Computed values

With r²SCAN+rVV10, we obtain for Ge$_3$SiTe$_6$ in R3, No. 146 (temperature: 300) a lattice thermal conductivity along c at 300 K by the Boltzmann equation in r2SCAN of 0.35 W/(m K). With DFT-r2SCAN, we obtain for Ti$_3$Cu in Pm$\bar{3}$n, No. 223 a root-mean-square Fermi velocity of 1.51 10⁵ m/s, a plasma frequency along a of 2.14 eV, a plasma frequency along b of 2.14 eV and a plasma frequency along c of 2.14 eV.